{"formula": "polar orthorhombic (Pca21) Hf0.5Zr0.5O2 with La on 12.5% of the cation sites and compensating vacancies on 3.12% of the O sites", "case": "stress-free, one quasi-random Hf14Zr14La4O62 cell", "xc": "r2SCAN", "remark": "not checked against measurements", "polycrystalline bulk modulus in the Hill approximation [GPa]": 189, "Hill shear modulus, G_H [GPa]": 79}